* Na₃Co₂AlO₆ (P3̄m1): r2SCAN+U E_form -1.98 eV atom⁻¹
* Fe₃Ni₂ (R3̄m): r2SCAN, Reuss's bound at 300 K r2SCAN Reuss-averaged bulk modulus at 300 K 175.6 GPa; vs experiment: Fe0.60Ni0.40 (alloy, Fm-3m): bulk modulus 129 GPa (paramagnetic-state modulus)